Simulation summary

CoNi4Be [P4/mmm], (103) surface by r²SCAN -> surface energy 2.30 J/m2
Cd2HPd6 [Fm-3m], (110) slab by r²SCAN -> surface energy 1.38 J/m2
LiO2Tb [Pnma], (102) slab by r²SCAN -> surface energy 1.24 J/m2
CuLiSr [C2/m], (401) slab by r²SCAN -> surface energy 0.42 J/m2
SrIn2Se4 [Fddd], (131) surface by r²SCAN -> surface energy 0.42 J/m2
CrRu3 [P63/mmc], (10-10) slab by r²SCAN -> surface energy 2.69 J/m2
Pd2Au3In3 [P-62m], (10-11) surface by r²SCAN+rVV10 -> surface energy 1.19 J/m2
CdMg3Rh4 [R-3m], (01-18) slab by r²SCAN -> surface energy 1.63 J/m2
ZnAlPSe [R3m], (01-18) surface by r²SCAN -> surface energy 0.73 J/m2
CuSb3 [R-3m], (0001) surface by r²SCAN+rVV10 -> surface energy 0.56 J/m2
NTi3Tl [Cmcm], (011) slab by r²SCAN -> surface energy 1.71 J/m2
orthorhombic N2SnZn [Pna21], (100) slab by r²SCAN -> surface energy 1.65 J/m2
BeNi3Sc2 [R-3m], (20-25) slab, no spin by r²SCAN -> surface energy 1.84 J/m2
Cr2O5Ti [Cmcm], (100) slab by r²SCAN+U -> surface energy 1.17 J/m2
Ag2CdSiTe4 [I-42m], (103) surface by r²SCAN -> surface energy 0.32 J/m2
AuNaO2 [Cmcm], (100) slab by r²SCAN+rVV10 -> surface energy 0.41 J/m2
InMoO3 [P-1], (011) slab by r²SCAN+U -> surface energy 0.76 J/m2
In2MgS4 [Fd-3m], (100) slab by r²SCAN+rVV10 (remark: may be polar) -> surface energy 0.89 J/m2
AuSi [Cmcm], (310) slab by GGA-PBEsol -> surface energy 0.73 J/m2
AlCuHg2S4 [I-4], (102) slab by r²SCAN -> surface energy 0.44 J/m2
Ca3Pd2Zn9 [Immm], (031) slab by r²SCAN -> surface energy 0.99 J/m2
AgAlHg2Te4 [I-4], (103) slab by r²SCAN+rVV10 -> surface energy 0.39 J/m2
Mg2Tl [P-62m], (10-11) surface by r²SCAN -> surface energy 0.58 J/m2
As4BeCdGe2 [I-4], (110) slab by r²SCAN -> surface energy 0.68 J/m2
A15 InNb3, (210) slab by r²SCAN -> surface energy 1.95 J/m2
Ca3MoO6 [P21/c], (011) slab by r²SCAN -> surface energy 1.10 J/m2
Ca2Zn2Si3 [Cmcm], (110) surface by r²SCAN -> surface energy 0.85 J/m2
MgMnCl4 [R-3m], (0001) surface by r²SCAN+U+rVV10 -> surface energy 0.10 J/m2
Th3OsPt2 [Pnma], (101) surface by r²SCAN -> surface energy 1.13 J/m2
As2Ga4O9 [Pbam], (010) slab by r²SCAN -> surface energy 0.55 J/m2
Co2MgNi2Y [Imm2], (110) slab by r²SCAN -> surface energy 1.79 J/m2
AsGa4P3 [Amm2], (111) slab by r²SCAN+rVV10 -> surface energy 1.19 J/m2